Computed values

amorphous SrTiO3, interstitial C, mean over sites
functional: hybrid DFT (HSE06)
remark: this method failed its lab check; a learned potential made the glass; often metastable
(+1/-1) CTL above the VBM: 3.62 eV
(+1/-1) CTL below the CBM: 1.18 eV

melt-quenched amorphous In₀.₅₉Sn₀.₃₁Al₀.₁Ox
functional: r2SCAN+rVV10
remark: a learned potential made the glass
density (d): 6.428 g cm⁻³
Young's modulus E: 112.849 GPa
mean cationic coordination number ⟨CN⟩: 5.562
average bond distance: 2.098 Å
energy of formation from the elements: -1.903 eV/atom

melt-quenched amorphous Al₀.₆₇Ge₀.₃₃Ox
functional: r2SCAN+rVV10
remark: a learned potential made the glass
density (d): 3.844 g cm⁻³
Young's modulus E: 131.474 GPa
mean cationic coordination number ⟨CN⟩: 4.679
average bond distance: 1.814 Å
energy of formation from the elements: -2.660 eV/atom

a-Fe–Zr–Ta–Si (59 at.% Fe, 17 at.% Zr, 9 at.% Ta and 15 at.% Si)
functional: DFT (r2SCAN)
remark: a learned potential made the glass; some cells are partly ordered
harmonic specific heat at 100 K: 0.202 kJ/(kg K)
harmonic specific heat at 150 K: 0.270 kJ/(kg K)
harmonic specific heat at 200 K: 0.305 kJ/(kg K)
harmonic specific heat at 250 K: 0.325 kJ/(kg K)
harmonic specific heat at 300 K: 0.336 kJ/(kg K)
harmonic specific heat at 400 K: 0.349 kJ/(kg K)

melt-quenched amorphous Ge–Se (29 at.% Ge and 71 at.% Se)
functional: r2SCAN+rVV10
remark: a learned potential made the glass
density (d): 4.091 g cm⁻³
Young's modulus E: 13.692 GPa
average coordination number: 2.583
average bond distance: 2.377 Å
energy of formation from the elements: -0.179 eV/atom

amorphous La2Hf2O7, F on O's site, mean over sites, Fermi level at the valence band's top, against F2 molecules and O2 molecules
functional: hybrid DFT (HSE06)
remark: this method failed its lab check; a learned potential made the glass
formation energy for q = +1: -4.01 eV

melt-quenched amorphous SiB₂N₃H₄ (density 1.727 g/cm³)
functional: r2SCAN+rVV10
remark: a learned potential made the glass; this method failed its lab check; its conductivities tend to be low
AF thermal conductivity at 600 K: 0.820 W/(m K)

amorphous Sb34Se36Te30
functional: r2SCAN+rVV10
remark: a learned potential made the glass
density (d): 5.474 g cm⁻³
Young's modulus E: 18.858 GPa
average bond distance: 2.738 Å
energy of formation from the elements: -0.092 eV/atom

amorphous La64Ti36 oxide
functional: r2SCAN+rVV10
remark: a learned potential made the glass
harmonic specific heat at 100 K: 0.188 kJ/(kg K)
harmonic specific heat at 150 K: 0.271 kJ/(kg K)
harmonic specific heat at 200 K: 0.331 kJ/(kg K)
harmonic specific heat at 250 K: 0.373 kJ/(kg K)
harmonic specific heat at 300 K: 0.402 kJ/(kg K)
harmonic specific heat at 400 K: 0.439 kJ/(kg K)

a-W–Ti–Zn (57 at.% W, 35 at.% Ti and 8 at.% Zn)
functional: DFT (r2SCAN)
remark: a learned potential made the glass; some cells are partly ordered; this method failed its lab check
κe + κph at 300 K: 5.16 W/(m K)
300 K electronic heat conductivity λe: 4.67 W/(m K)
lattice thermal conductivity at 300 K: 0.49 W/(m K)

amorphous Ge8Si8Se75Te9
functional: DFT (r2SCAN)
remark: a learned potential made the glass
static relative permittivity: 9.197

melt-quenched amorphous indium tin oxide (Sn/(In+Sn) = 0.49)
functional: r2SCAN+rVV10
remark: a learned potential made the glass
average Z*(In): 3.33 e
average Z*(O): -2.12 e
average Z*(Sn): 4.10 e